When an In atom (neighbours O at 2.02, 2.10, 2.18 and 2.23 Å; H at 1.88 Å; nearest metal In at 3.24 Å; 1.88 Å from the defect) at an O vacancy holding two H (charge 0; as two H on metals; the missing O was bonded to 4 In; nearest metals In at 2.1 Å, In at 2.3 Å, In at 2.3 Å, In at 2.5 Å and Zn at 3.5 Å) in low-density non-crystalline InGaZnO4 (mass density 5.53 g/cm³) is calculated with LAK ΔSCF on r²SCAN geometries (remark: not checked against measurements; a learned potential made the glass; the structure isn't a minimum in HSE06), the core-electron binding energy shift ΔCEBE of In 3d from the In mean in the defect-free film is 0.17 eV. We ran transition-state theory on HSE06-D3(BJ)//r²SCAN+rVV10 on tris(acetylacetonato)ruthenium adsorbed on a full inhibitor layer of bis(dimethylamino)dimethylsilane (bound by SiMe2(NMe2)2 + H* → SiC4H12N* + C2H7N; 2.1 per nm²) on amorphous SiO2 with 4.1 OH/nm² (supercell area of 1.45 nm²) (remark: not checked against measurements; crowded by its periodic images; one patch of a glass that a learned potential made; the slab has a lower form; with estimated vibrations) and found that its Arrhenius E_a for molecular desorption at 250 °C is 0.83 eV, its log10 k_des (k_des in s⁻¹) for desorption of the intact molecule at 150 °C is 9.4, its log10 k_des (k_des in s⁻¹) for desorption of the intact molecule at 250 °C is 11.3 and its log10 k_des (k_des in s⁻¹) for desorption of the intact molecule at 350 °C is 12.6.